crystal; symmetry; method; shear modulus of elasticity [GPa]; E [GPa]
AlNiPd₂Si₂; Pnma, #62; DFT-r2SCAN; 64; 170
Be10Ge3Te16; P-43n; r2SCAN+rVV10; 32; 78
Nb4Al4Si7C14; P3m1; DFT-r2SCAN; 177; 423
BaHf3N4; R-3m; DFT-r2SCAN; 132; 322
ordered In₀.₂₅Al₀.₇₅Sb; I-42m, #121; DFT-r2SCAN; 30; 75
PW₂; P2₁/m, #11; DFT-r2SCAN; 146; 374
Cd₃SSe₂; Immm, #71; r2SCAN+rVV10; 37; 96
GdIn₁₃Se₂₁; P3, #143; r2SCAN+rVV10; 15; 39
Ba₂La₃N₁₈Sr₄W₆; Immm, #71; DFT-r2SCAN; 77; 197
Ag₁₅Al₇Cm[BO₃(OH)](BO₄)₇; P1, #1; DFT-r2SCAN; 44; 118
Li₁₄MnN₅; Cmcm, #63; DFT-r2SCAN; 39; 96
Ga4SnO7; Pmn21; DFT-r2SCAN; 26; 64
MgZr; P4/nmm; DFT-r2SCAN; 35; 88
ordered AlSb₀.₅As₀.₅; Pmm2, #25; r2SCAN+rVV10; 37; 94
CdCuLiSe₄Si; P2₁/c, #14; r2SCAN+rVV10; 14; 37
Al₂Ba₆Ga₁₀O₂₅; C2, #5; DFT-r2SCAN; 35; 90